{"formula": "(2×1)-reconstructed Si(100) surface with each dimer atom capped by a single Cl", "case": "etch step (*Si)2(*SiCl)SiCl + HF(g) → (*Si)2(*SiCl)SiF + HCl(g) (HF replacing Cl), simulation cell of 1.18 nm²", "xc": "r2SCAN+rVV10", "zero-point correction to the activation barrier (from the adsorbed state) [eV]": -0.07, "zero-point correction to the transition-state energy (relative to the separated reactants) [eV]": -0.05, "zero-point correction to the adsorption energy before reaction [eV]": 0.02, "zero-point correction to the reaction energy (from the separated reactants to the separated products) [eV]": -0.04}
{"formula": "hydroxylated α-cristobalite SiO2(101) with 4.9 single silanols per nm²", "case": "reaction O-SiMe3* + AlMe2(OiPr) → O-AlMe(OiPr)* + SiMe4 (inhibitor's displacement; following O-H* + SiMe3(NMe2) → O-SiMe3* + HNMe2; the grafted Si is bonded to one O of the surface), A = 1.63 nm² per surface cell", "xc": "r2SCAN+rVV10", "zero-point correction to the activation barrier (from the adsorbed state) [eV]": -0.02, "zero-point correction to the transition-state energy (relative to the separated reactants) [eV]": 0.00, "zero-point correction to the adsorption energy before reaction [eV]": 0.02, "zero-point correction to the reaction energy (from the separated reactants to the separated products) [eV]": 0.04}